Calculated properties

F6InPV (space group P3, No. 143) by r2SCAN meta-GGA (remark: without LO-TO splitting) → highest Γ-point phonon frequency 752 1/cm
K3ORb3Te2 (space group Fmm2, No. 42) by r2SCAN meta-GGA (remark: without LO-TO splitting) → highest Γ-point phonon frequency 325 1/cm